DFT results

## C1 Pb1 Th2(0001) (R-3m)
DFT-r2SCAN results
surface energy: 1.24 J/m²

## C1 Re1 V2(10-11) (P6₃/mmc)
DFT-r2SCAN results
surface energy: 2.87 J/m²

## CuAl2-type Ta₂Ni(321), non-spin-polarized
DFT-r2SCAN results
surface energy: 2.96 J/m²

## Ge1 O4 Sr2(010) (P2₁/c)
DFT-r2SCAN results
surface energy: 0.89 J/m²

## Cd1 Cu2 S4 Si1(110) (Pmn2₁)
r²SCAN+rVV10 results
surface energy: 0.49 J/m²

## Ag2 O4 Si1 Zn1(011) (Pc), different surface termination
DFT-r2SCAN results
remark: may be polar
surface energy: 0.69 J/m²

## Br6 Cd1 Rb4(11-20) (R-3c)
DFT-r2SCAN results
surface energy: 0.15 J/m²

## Mo3 Ti1(001) (Immm)
DFT-r2SCAN results
surface energy: 2.87 J/m²